Computed values

Within DFT (PBEsol), a neutral missing silicon atom in Mn3Si [Fm-3m, no. 225] (Mn-rich case, periodic cell with 32 atoms) (remark: doubtful: the cells may be in different spin or electronic states, so their differences needn't come from the stated change) is found to have a defect formation energy of 2.52 eV.

Within r²SCAN+SOC, a neutral missing arsenic atom (3-fold site) in Ba2SrIn2As4 [P-1, no. 2] (36-atom supercell, referenced to the pure elements) (remark: doubtful: it includes the strain energy of another functional's geometry) is found to have a defect formation energy of 2.21 eV.

A neutral missing zirconium atom (site 2 of 3) in ordered Zr0.875Ti0.125N [P4/mmm, no. 123] (32-atom supercell, referenced to the pure elements) was studied in DFT (PBEsol) (remark: doubtful), where its defect formation energy equals 3.84 eV.

Neutral interstitial lithium in ordered Si0.5Ge0.3Sn0.2 [Imm2, no. 44] (30-atom supercell, referenced to the pure elements) was studied in hybrid DFT (HSE06) (remark: doubtful: it includes the strain energy of another functional's geometry), where its defect formation energy equals 0.35 eV.